Calculated properties

With PBEsol on HSE06 geometries, we obtain for Ga on Zn's site next to a vacancy of Zn in wurtzite ZnO (P63mc) (charge +1, spin 1, about Cs symmetry, nucleus: Zn with 4 O at 1.93 to 2.01 Å, 2.01 Å from the atom with the most spin, mean of 2 alike) a ⁶⁷Zn quadrupolar coupling constant C_Q of 8.79 MHz and a N↑ − N↓ in the atom's Voronoi cell of 0.019 electrons.